First-principles data

DFT-HSE06 run on wurtzite GaN [P63mc], Hg on Ga's site, charge +1, spin 1, about Cs symmetry, nucleus: Ga with 4 N at 1.93 to 1.97 Å, 1.97 Å from the atom with the most spin (remark: the isotropic part lacks core polarization) finished: ⁶⁹Ga principal hyperfine coupling constant (smallest in magnitude) = -37.5 MHz, intermediate-magnitude principal value of the ⁶⁹Ga hyperfine tensor = -40.3 MHz, ⁶⁹Ga principal hyperfine coupling constant (largest in magnitude) = -40.6 MHz